Ca4NiO3 (P4mm)
functional: LDA
density: 3.85 g/cm³
energy above competing phases: 120 meV/atom
states at Fermi level: 0.09 per eV per atom

CaBi5 (P-3m1)
functional: r2SCAN
density: 9.69 g/cm³
energy above competing phases: 171 meV/atom
cohesive energy: 2.39 eV/atom
states at Fermi level: 0.56 per eV per atom